Calculated properties

## ScPd2Ga (space group P63/mmc), (10-10) surface, 7.4 Å film
GGA-PBEsol results
density of states within about 0.2 eV of the Fermi level: 0.659 states/eV per atom

## tetragonal Zr4IrPt(1 0 1) surface (space group P4/mcc), 6.3 Å film
optB88-vdW results
density of states within about 0.2 eV of the Fermi level: 1.155 states/eV per atom